Calculated properties

Q: What does DFT (r2SCAN) give for CsCoAs3O9 (space group P1)?
A: The max. atomic spin moment m_s is 2.720 μ_B.